Simulation summary

monoclinic Ir2As2TeSe in No. 4; vdW-DF2; alloy formation enthalpy from the P213 parent compounds IrAsTe and IrAsSe 19.01 meV atom⁻¹